Calculated properties

crystal, system, method, remark, ¹¹⁵In NMR quadrupolar coupling parameter C_Q [MHz]
amorphous InGaZnO4 quenched at 3 K/ps, "In atom (bonded to 6 O at 2.09 to 2.28 Å), defect-free, quenched sample 7", LAK on r2SCAN geometries, "such values missed their lab check, which had only other elements; a learned potential made the glass", -168